IrSi (iridium monosilicide) [Pnma, No. 62], vacancy-mediated lanthanum diffusion, substitutional on the Si site, paired with a Si vacancy, b < a < c setting by r²SCAN (remark: in the lowest pair an atom of Ir has filled the Si vacancy and left its own site empty) => lanthanum Bader net charge in the minimum-energy state 1.52 e, magnetic moment of La in the lowest-energy state 0 Bohr magnetons, defect relaxation volume in the ground state 8.8 Å³, closest La-Ir contact in the lowest-energy structure 2.73 angstrom, closest La-Si contact in the lowest-energy structure 3.11 angstrom
Nb2N (diniobium nitride) [P-31m, No. 162], point defect La(Nb) by r²SCAN => Bader charge on La 1.05 e, local magnetic moment on La 0 Bohr magnetons, defect relaxation volume 12.2 Å³, shortest La-N interatomic distance 2.36 angstrom